We ran EAM (force field) on the (010) surface of Ta3W2Mo (space group Cmmm) (20.3 Å film) and found that its γ_surf is 2.1 J/m².
When HgMgTe3Zn (space group No. 8) is calculated with HSE, the unit-cell parameter a is 14.97 Å, the b lattice parameter is 4.516 Å, the cell parameter along the c axis is 6.398 Å, the theoretical density is 5.715 g/cm³, the avg. NN distance r_NN is 2.715 Å and the conventional-cell β is 115.2 °.